Simulation summary

tetragonal MgAu₂SiSe₄ in I4̄2m, No. 121 by LDA -> atomic volume 24 Å3/atom
tetragonal ScRhCoSi₂ in I4̄m2, No. 119 by PBEsol (remark: doubtful: it relaxed to a cell whose proportions differ from the given one's by over 8%) -> atomic volume 14 Å3/atom